Calculated properties

At the r²SCAN+rVV10 level, monoclinic Ca$_{3}$Al$_{2}$Sb$_{4}$ (calcium aluminum antimonide) in C2/c shows a m$_{e}$* of 0.61 mₑ.
At the r²SCAN+rVV10 level, tetragonal thorium tetrachloride (ThCl$_{4}$) in I4$_{1}$/a shows a m$_{e}$* of 17.00 mₑ.
According to r²SCAN+U+rVV10, LiCrBr4 in P2/m has a m$_{e}$* of 2.80 mₑ.
At the r2SCAN level, monoclinic RbBi$_{2}$SeO$_{3}$F$_{5}$ in P2$_{1}$/c shows a m$_{e}$* of 1.50 mₑ.